Computed values

Ca4Ir2InGaN2 (I4/mmm)
functional: LDA
remark: doubtful: the cell and its end members may not have kept one structure
Ca₂IrInN–Ca₂IrGaN mixing energy (P4/mmm endmembers as reference): 1.977 meV atom⁻¹